{"formula": "Pb6Se2S3", "sg": "C2", "xc": "HSE06", "ΔE_mix vs. C2/m Pb₆S₅ and C2/m Pb₆Se₅ [meV per atom]": 6.284}